DFT results

[r²SCAN+rVV10 on r²SCAN geometries] a-SiO2 bearing 4.1 Si–CH3 groups per nm², one impact of a neutral 25 eV Kr atom, incident along the normal, on a line that passes 0.98 Å from H 1.2 Å above the top and 1.54 Å from H 1.4 Å above the top, slab at 0 K, at the moment of the greatest force on the projectile (remark: not checked against measurements; one trajectory, not a mean; a learned potential made the glass): E_pot relative to the resting slab plus the isolated projectile = 6.42 eV
[r²SCAN+rVV10 on r²SCAN geometries] bare W(110), one impact of a neutral 50 eV Ar atom, incident at 75° from the normal, on a line that passes 1.83 Å from W at the top and 1.43 Å from W at the top, slab at 0 K, at the moment of the greatest force on the projectile (remark: not checked against measurements; one trajectory, not a mean): E_pot relative to the resting slab plus the isolated projectile = 3.49 eV
[RPBE on r²SCAN geometries] Si(100)-(2×1), with one Cl on each dimer atom, one impact of a neutral 25 eV Ne atom, incident along the normal, aimed at a point 0.1 Å from the highest Si atom, on a line that passes 0.75 Å from Cl 1.9 Å above the top and 0.10 Å from Si at the top, slab at 0 K, at the moment of the greatest force on the projectile (remark: not checked against measurements; one trajectory, not a mean): E_pot relative to the resting slab plus the isolated projectile = 12.36 eV